crystal & symmetry & method & remark & heat of formation [eV/atom] & experiment \\
\hline
vanadium niobium boride (V$_2$NbB$_4$) & Immm, #71 & DFT (LDA) & doubtful: it includes the strain energy of another functional's geometry & -0.89 & - \\
intermetallic FeNi$_5$Al & P4/mmm, #123 & DFT (LDA) & not the ground state; doubtful: it includes the strain energy of another functional's geometry & 0.00 & - \\
Co4Al3Si & R3 & r2SCAN+rVV10 & - & -0.40 & - \\
Ta$_6$SiC$_2$ & P$\bar{6}$, #174 & DFT (LDA) & doubtful: it includes the strain energy of another functional's geometry & -0.21 & - \\
AlGa$_2$N$_2$P & Imm2, #44 & MACE-MPA-0 (machine-learned potential) & - & -0.51 & - \\
intermetallic Rh$_7$In & Fm$\bar{3}$m, #225 & DFT-r2SCAN & - & -0.10 & - \\
WO3 & R-3c & RPA@r2SCAN & - & -2.10 & WO3 (yellow, P21/c): formation enthalpy -840 kJ/mol (298 K) \\
CuAuIn3 & P2/m & DFT-r2SCAN & - & -0.08 & - \\
Cd$_3$Ti$_9$CN$_2$ & P$\bar{3}$m1, #164 & DFT-HSE06 & doubtful: it includes the strain energy of another functional's geometry & -0.74 & - \\
Fe$_2$CrCSn & P4/mmm, #123 & DFT-r2SCAN & doubtful & 0.15 & - \\
NaBa4Ta3O12 & Im-3m & DFT-PBEsol & - & -2.98 & - \\
stannite BeCu2SnSe4 & I-42m & DFT-PBEsol & - & -0.38 & - \\